formula	symmetry	method	calculated bandgap energy [eV]
ScRh4Ga3	R-3m	PBEsol	0.00
ZnMg2S3	P3m1	PBE0	4.41